Computed values

3C-SiC (F-43m), Zn on C's site, charge +1, 3 unpaired electrons, no free-carrier scattering, 1e20 defects/cm³ / PBEsol (partly with r2SCAN force constants) + T-matrix and Boltzmann transport (remark: the same calculation in r2SCAN missed its lab check on dopants that give free carriers; the defect's scattering is probably a little low; leaves out scattering by the defect's spin or reorientation; may not be converged in the phonon mesh; from a small supercell, whose images affect the defect strongly) / 200 K lattice thermal conductivity 263 W/m-K / 400 K lattice thermal conductivity 152 W/m-K / 600 K lattice thermal conductivity 110 W/m-K
GaInZnO4 (R3m), substitutional Zr impurity at the Zn site (Zr_{Zn}), ordered structure, charge state +2, phonon-carrier scattering neglected, defect concentration 1×10²⁰ cm⁻³, directionally averaged / PBEsol (partly with r2SCAN force constants) + T-matrix and Boltzmann transport (remark: the same calculation in r2SCAN missed its lab check on dopants that give free carriers; the defect's scattering is probably a little low; the real, disordered material conducts heat much less well) / 200 K lattice thermal conductivity 33.9 W/m-K / 400 K lattice thermal conductivity 14.8 W/m-K / 600 K lattice thermal conductivity 9.45 W/m-K
zinc-blende GaAs (F-43m), substitutional Si impurity at the Ga site (Si_{Ga}), defects of charge +1 at 1 × 10²⁰ cm⁻³, no scattering by free electrons or holes / HSE06 (partly with r2SCAN force constants) + T-matrix and Boltzmann transport (remark: the same calculation in r2SCAN missed its lab check on dopants that give free carriers; the defect's scattering is probably a little low) / 200 K lattice thermal conductivity 56.6 W/m-K / 400 K lattice thermal conductivity 28.1 W/m-K / 600 K lattice thermal conductivity 18.4 W/m-K
c-In2O3, substitutional Ni impurity at the In site (Ni_{In}), S6 site of the In sublattice, net charge +1, 1x10^20 defects per cm^3, ignoring scattering by free electrons and holes / HSE06 (partly with r2SCAN force constants) + T-matrix and Boltzmann transport (remark: the same calculation in r2SCAN missed its lab check on dopants that give free carriers; the defect's scattering is probably a little low; the change in the bonds probably reaches beyond the atoms calculated) / 200 K lattice thermal conductivity 19.6 W/m-K / 400 K lattice thermal conductivity 8.81 W/m-K / 600 K lattice thermal conductivity 5.99 W/m-K
B3 AlSb, substitutional Ge impurity at the Sb site (Ge_{Sb}), defects of charge -1 at 1 × 10²⁰ cm⁻³, no scattering by free electrons or holes / HSE06 (partly with r2SCAN force constants) + T-matrix and Boltzmann transport (remark: the same calculation in r2SCAN missed its lab check on dopants that give free carriers; the defect's scattering is probably a little low) / 200 K lattice thermal conductivity 65.6 W/m-K / 400 K lattice thermal conductivity 34.3 W/m-K / 600 K lattice thermal conductivity 22.5 W/m-K
diamond cubic Si (Fd-3m), Br on Si's site, charge +1, no free-carrier scattering, 1e20 defects/cm³ / r2SCAN + T-matrix and Boltzmann transport (remark: this method missed its lab check on dopants that give free carriers; rough, as its electronic state depends on the k-points) / 200 K lattice thermal conductivity 86.0 W/m-K / 400 K lattice thermal conductivity 50.7 W/m-K / 600 K lattice thermal conductivity 37.0 W/m-K
zinc-blende InP, substitutional Cd impurity at the In site (Cd_{In}), defects of charge -1 at 1 × 10²⁰ cm⁻³, no scattering by free electrons or holes / r2SCAN + T-matrix and Boltzmann transport (remark: this method missed its lab check on dopants that give free carriers; the defect's scattering is probably a little low) / 200 K lattice thermal conductivity 67.0 W/m-K / 400 K lattice thermal conductivity 32.6 W/m-K / 600 K lattice thermal conductivity 20.1 W/m-K
wurtzite InN, substitutional Ge impurity at the In site (Ge_{In}), charge state +1, free-carrier scattering neglected, defect concentration 1 × 10²⁰ cm⁻³, directionally averaged / r2SCAN + T-matrix and Boltzmann transport (remark: this method missed its lab check on dopants that give free carriers; the defect's scattering is probably a little low) / 200 K lattice thermal conductivity 104 W/m-K / 400 K lattice thermal conductivity 52.2 W/m-K / 600 K lattice thermal conductivity 35.1 W/m-K
wurtzite AlN (P63mc), interstitial Zn, neutral, 1e20 defects/cm³, averaged over directions / PBEsol (partly with r2SCAN force constants) + T-matrix and Boltzmann transport (remark: the same calculation in r2SCAN missed its lab check) / 200 K lattice thermal conductivity 140 W/m-K / 400 K lattice thermal conductivity 84.3 W/m-K / 600 K lattice thermal conductivity 63.2 W/m-K
C (Fd-3m), Cl on C's site, charge +2, 1 unpaired electron, no free-carrier scattering, 1e20 defects/cm³ / HSE06 (partly with r2SCAN force constants) + T-matrix and Boltzmann transport (remark: the same calculation in r2SCAN missed its lab check on dopants that give free carriers; leaves out scattering by the defect's spin or reorientation; from a small supercell, whose images affect the defect strongly; the force constants are rough) / 200 K lattice thermal conductivity 1090 W/m-K / 400 K lattice thermal conductivity 488 W/m-K / 600 K lattice thermal conductivity 422 W/m-K
α-Al2O3 (R-3c), As on O's site, charge +5, As relaxed off the site, like an interstitial beside a vacancy, no free-carrier scattering, 1e20 defects/cm³, averaged over directions / PBEsol (partly with r2SCAN force constants) + T-matrix and Boltzmann transport (remark: the same calculation in r2SCAN missed its lab check on dopants that give free carriers; the defect's scattering is probably a little low; rough, as an atom is too loosely held to be harmonic) / 200 K lattice thermal conductivity 25.7 W/m-K / 400 K lattice thermal conductivity 15.4 W/m-K / 600 K lattice thermal conductivity 11.5 W/m-K
zinc-blende GeSi (F-43m), interstitial H, ordered model, charge -1, no free-carrier scattering, 1e20 defects/cm³ / PBEsol (partly with r2SCAN force constants) + T-matrix and Boltzmann transport (remark: the same calculation in r2SCAN missed its lab check on dopants that give free carriers; from a small supercell, whose images affect the defect strongly; the real, disordered material conducts heat much less well) / 200 K lattice thermal conductivity 101 W/m-K / 400 K lattice thermal conductivity 53.4 W/m-K / 600 K lattice thermal conductivity 36.7 W/m-K
rutile SnO2 (P42/mnm), substitutional Mg impurity at the Sn site (Mg_{Sn}), charge state -2, free-carrier scattering neglected, defect concentration 1 × 10²⁰ cm⁻³, directionally averaged / r2SCAN + T-matrix and Boltzmann transport (remark: this method missed its lab check on dopants that give free carriers; the defect's scattering is probably a little low) / 200 K lattice thermal conductivity 57.0 W/m-K / 400 K lattice thermal conductivity 27.9 W/m-K / 600 K lattice thermal conductivity 18.5 W/m-K
BN (F-43m), substitutional Al impurity at the B site (Al_{B}), neutral point defects, number density 1·10²⁰ cm⁻³ / PBEsol (partly with r2SCAN force constants) + T-matrix and Boltzmann transport (remark: the same calculation in r2SCAN missed its lab check) / 200 K lattice thermal conductivity 885 W/m-K / 400 K lattice thermal conductivity 364 W/m-K / 600 K lattice thermal conductivity 287 W/m-K
α-Ge, substitutional Cr impurity (Cr_{Ge}), 1 × 10^20 defects per cm^3, each with charge -1 and 3 unpaired electrons, no phonon scattering by free carriers / r2SCAN + T-matrix and Boltzmann transport (remark: this method missed its lab check on dopants that give free carriers; leaves out scattering by the defect's spin or reorientation) / 200 K lattice thermal conductivity 29.2 W/m-K / 400 K lattice thermal conductivity 18.8 W/m-K / 600 K lattice thermal conductivity 14.0 W/m-K
zincite (ZnO), O vacancy, uncharged defects at 1E20/cm3, mean over crystal directions / HSE06 (partly with r2SCAN force constants) + T-matrix and Boltzmann transport (remark: the same calculation in r2SCAN missed its lab check; a lower structure may have been missed; this charge state may not be the stable one) / 200 K lattice thermal conductivity 55.7 W/m-K / 400 K lattice thermal conductivity 27.2 W/m-K / 600 K lattice thermal conductivity 17.7 W/m-K